{"compound": "Sc3CoAu2", "space_group": "P4/mmm", "system": "on the lattice of Sc3CoPd2", "method": "r2SCAN meta-GGA", "density of states within about 0.2 eV of the Fermi level [states/eV per atom]": 0.676}